DFT results

[r2SCAN+SOC] AuAl (P6_3/mcm, hexagonal), (0001) surface, film thickness 7.1 Å: surface energy = 1.07 J/m2
[DFT-r2SCAN] Y2HfGa2 (P4/mbm, tetragonal), (100) surface, film thickness 7.3 Å: surface energy = 1.71 J/m2
[PET-MAD-S 1.6 (machine-learned potential)] TaPt2 (Cmcm, orthorhombic), (001) surface, film thickness 7.1 Å: surface energy = 1.88 J/m2
[DFT-HSE06] SrScPt2Zn (I-4m2, tetragonal), (100) surface, film thickness 4.2 Å (remark: doubtful: it includes the strain energy of another functional's geometry): surface energy = 1.06 J/m2
[MEAM (force field)] Pt3Ni5 (P4/mmm, tetragonal), (110) surface, film thickness 3.8 Å: surface energy = 1.98 J/m2
[DFT-HSE06] UCuPO (P4/nmm), (100) surface, 5.6 Å film (remark: doubtful: it includes the strain energy of another functional's geometry): surface energy = 1.48 J/m2
[SevenNet-l3i5 (machine-learned potential)] Ti4RhCo (P4/mmm, tetragonal), (110) surface, film thickness 8.5 Å: surface energy = 1.60 J/m2
[BEEF-vdW] Ca2Pt2In (C2/c, monoclinic), (100) surface, film thickness 14.5 Å (remark: doubtful: it includes the strain energy of another functional's geometry): surface energy = 0.92 J/m2
[DFT-HSE06] TiHf2NbO8 (Cmmm), (010) surface, 10.2 Å film (remark: doubtful: it includes the strain energy of another functional's geometry): surface energy = 1.00 J/m2
[PET-OMat-S (machine-learned potential)] Ti4Co5Ag (P4/mmm, tetragonal), (110) surface, film thickness 8.4 Å: surface energy = 1.74 J/m2
[DFT (LDA)] SrCa2Al (P4/mmm, tetragonal), (110) surface, film thickness 10.7 Å: surface energy = 0.71 J/m2
[r2SCAN+SOC] HfCuZn (P-6m2, hexagonal), (11-20) surface, film thickness 6.4 Å: surface energy = 1.96 J/m2
[PET-MAD-S 1.6 (machine-learned potential)] Mg2PtSn (P6_3/mmc, hexagonal), (0001) surface, film thickness 8.4 Å: surface energy = 1.08 J/m2
[DFT-r2SCAN] FeCo4Ge (C2/m, monoclinic), (100) surface, film thickness 14.9 Å (remark: doubtful: it includes the strain energy of another functional's geometry): surface energy = 2.35 J/m2
[DFT-PBEsol] Na2AgCl3 (Immm, orthorhombic), (010) surface, film thickness 11.1 Å: surface energy = 0.16 J/m2
[PET-MAD-S 1.6 (machine-learned potential)] CdCN2 (R-3m), (10-10) surface, 4.1 Å film: surface energy = 1.07 J/m2
[DFT-PBEsol] Mn2Rh3Ge (P-3m1, trigonal), (11-20) surface, film thickness 4.2 Å: surface energy = 2.00 J/m2
[DFT (LDA)] In3Se (R-3m, rhombohedral), (10-10) surface, film thickness 5.7 Å (remark: doubtful: it includes the strain energy of another functional's geometry): surface energy = 0.52 J/m2
[DFT-PBEsol] Ti4NbGa3 (I4/mmm), (100) surface, 6.5 Å film: surface energy = 2.05 J/m2
[WC] Ba2MgF6 (I4/mmm, tetragonal), (100) surface, film thickness 6.0 Å (remark: doubtful: it includes the strain energy of another functional's geometry): surface energy = 0.64 J/m2
[DFT-HSE06] Nb3Ge2 (P4/mbm, tetragonal), (100) surface, film thickness 6.8 Å (remark: doubtful: it includes the strain energy of another functional's geometry): surface energy = 2.43 J/m2
[MACE-MPA-0 (machine-learned potential)] Zr4N5 (I4/m, tetragonal), (100) surface, film thickness 3.6 Å: surface energy = 1.59 J/m2
[r2SCAN+rVV10] Hf2TaSi2 (P4/mbm, tetragonal), (100) surface, film thickness 13.6 Å: surface energy = 3.07 J/m2
[mBEEF] TaW (P-1), (100) surface, 10.5 Å film (remark: doubtful: it includes the strain energy of another functional's geometry): surface energy = 3.25 J/m2